hcp Rh [P63/mmc], (10-11) surface, 10.3 Å film; optB88-vdW; work function φ: 5.39 eV; vs experimental value: Rh (Fm-3m): work function 4.98 eV (thermionic emission)